Task: estimate the r²SCAN result for AsHMgSr [P4/nmm, no. 129].
Answer: energy separation between the two highest valence bands 0.04 eV

Task: estimate the r2SCAN+rVV10 result for Br$_{10}$Ca$_{3}$Rb$_{4}$ [I4/mmm, no. 139].
Answer: energy separation between the two highest valence bands 0.00 eV

Task: estimate the r2SCAN+rVV10 result for Rb$_{3}$S$_{8}$Sc$_{3}$Ti [R$\bar{3}$m, no. 166].
Answer: energy separation between the two highest valence bands 0.00 eV

Task: estimate the r2SCAN+rVV10 result for C$_{5}$H$_{3}$N$_{3}$ [P2$_{1}$2$_{1}$2$_{1}$, no. 19].
Answer: energy separation between the two highest valence bands 0.00 eV

Q: What does r2SCAN+rVV10 give for Rb$_{2}$SSe$_{2}$ [Cmc2$_{1}$, no. 36]?
A: The energy separation between the two highest valence bands is 0.06 eV.

Task: estimate the r2SCAN+rVV10 result for BiSe$_{4}$Tl$_{5}$ [C2/m, no. 12].
Answer: energy separation between the two highest valence bands 0.33 eV

Q: What does r2SCAN+rVV10 give for RbSrPSe4 [P21/m]?
A: The energy separation between the two highest valence bands is 0.12 eV.

Q: What does r2SCAN+rVV10 give for Br$_{2}$C$_{2}$N$_{2}$O$_{2}$ [P2$_{1}$2$_{1}$2$_{1}$, no. 19]?
A: The energy separation between the two highest valence bands is 0.00 eV.

Q: What does r²SCAN give for K$_{2}$MgO$_{8}$Si$_{3}$ [P1, no. 1]?
A: The energy separation between the two highest valence bands is 0.10 eV.

Task: estimate the r²SCAN result for Al$_{3}$B$_{4}$InO$_{12}$ [R32, no. 155].
Answer: energy separation between the two highest valence bands 0.00 eV

Q: What does r2SCAN+rVV10 give for Cd$_{2}$SiTe$_{4}$ [I$\bar{4}$2m, no. 121]?
A: The energy separation between the two highest valence bands is 0.00 eV.

Q: What does r²SCAN give for O$_{2}$PaRbS [P4mm, no. 99]?
A: The energy separation between the two highest valence bands is 0.00 eV.